According to HSE, the (100) surface of CaAl2Te4 (I422) (8.0 Å film) has a calculated band gap of 2.79 eV.
According to HSE03, the (110) Sn3InSe4 surface (P4/mmm) (thickness t = 5.9 Å) has a calculated band gap of 0.00 eV.
According to HISS+SOC, the (100) PtZr2Si2 surface (P4/mbm) (thickness t = 12.7 Å) has a calculated band gap of 0.00 eV.
At the r²SCAN level, the (100) surface of LaCN2F (Cmcm) (5.8 Å film) shows a calculated band gap of 3.32 eV.